compound; space group; case; method; remark; result
Cs2SnCl3Br; #107; -; LDA; doubtful; lowest optical phonon at the zone centre (negative if imaginary) -36.24 cm⁻¹
Zn4InGaO7; #194; +1.2% (0001) biaxial strain; PBEsol; -; lowest optical phonon at the zone centre (negative if imaginary) 25.69 cm⁻¹
RuGa2Al6; #189; -; HISS; -; lowest optical phonon at the zone centre (negative if imaginary) 98.69 cm⁻¹
Zr2N2Se; #194; at a pressure of 8 GPa; HISS; without LO-TO splitting; highest zone-center phonon 713 cm⁻¹
elpasolite Cs2KCuF6; -; -; PBEsol+U+SOC; -; magnetic moment 0.20 μB per atom
Ga6N2P3As; P3m1; +2% biaxial strain in the (0001) plane; PBEsol; -; calculated band gap 0.00 eV
Fe2Ni2Tl; #166; -; r2SCAN; -; "density of states within about 0.2 eV of the Fermi level 0.837 states/eV per atom; spin polarisation near the Fermi level -63.90 %; largest spin moment on one atom 3.079 μB"
TiIr2Cu; #123; -; r2SCAN; -; "resistivity times mean free path, ρλ (in the basal plane) 8.052 10⁻¹⁶ Ω m²; resistivity times mean free path, ρλ (along c) 14.13 10⁻¹⁶ Ω m²"